Simulation summary

Cs5CuSb2 in R-3m, neutral Sb vacancy, 32-atom cell
functional: HSEsol
calculated largest gap near EF: 0.586 eV
calculated occupied-unoccupied gap: 0.351 eV
net spin magnetic moment per cell: 1 Bohr magnetons
maximum atom-resolved spin moment: 0.062 Bohr magnetons

MnTiF6 in Fm-3m, (001) surface, 7.9 Å film
functional: PBEsol+SOC
CBM depth below vacuum: 5.2 eV

thallium cadmium zirconium fluoride TlCdZrF₇ in Cmcm, neutral thallium vacancy (V_Tl), 40-atom simulation cell, with respect to the elemental phases
functional: SevenNet-l3i5 (machine-learned potential)
defect formation enthalpy ΔHf: 2.4 eV

ordered Mg₀.₅Cd₀.₅S in Cm
functional: DFT (r2SCAN)
volume: 24 Å³ per atom

aluminum tetraoxycarbide in Cmc2₁, lead substitutional on aluminum (Pb_Al) (site 3 of 3), dopant: Pb, 12.5%
functional: DD-r²SCANH
calculated largest gap near EF: 3.239 eV
calculated occupied-unoccupied gap: 3.239 eV
net spin magnetic moment per cell: 1 Bohr magnetons
maximum atom-resolved spin moment: 0.302 Bohr magnetons

Sr2CuSi2O7 in P-421m, N substituting for O (site 1 of 3), 7.14% N
functional: PBEsol+SOC
calculated occupied-unoccupied gap: 0.090 eV

FeRhNi₆ intermetallic in P4/mmm, neutral rhodium-on-iron antisite (Rh_Fe), 32-atom simulation cell, with respect to the elemental phases
functional: DFT (PBEsol)
defect formation enthalpy ΔHf: 0.4 eV

platinum telluride PtTe₅ in P2/m, (100) surface plane, 20.4 Å thin film
functional: DFT (PBEsol)
density of electronic states g(E) within roughly 0.2 eV on either side of the Fermi level: 0.456 states/eV per atom